compound, symmetry, method, DOS within ~0.2 eV of EF [states/eV per atom]
hexagonal Ti4InAlC2, No. 187, OFR2, 0.321